Calculated properties

As3 Mg1 Ni6 P1 [P-6m2]
functional: PBEsol+DMFT
largest local d moment surviving at long times in the paramagnet: 0.073 μB
highest instantaneous on-site magnetic moment of the d electrons: 1.003 μB
m*/m_band: 1.271

Ti5Al2C3 MAX phase, vanadium dopant on an Al site, on 1 of 8 sublattice sites
functional: PBEsol+DMFT
largest local d moment surviving at long times in the paramagnet: 2.104 μB
highest instantaneous on-site magnetic moment of the d electrons: 2.717 μB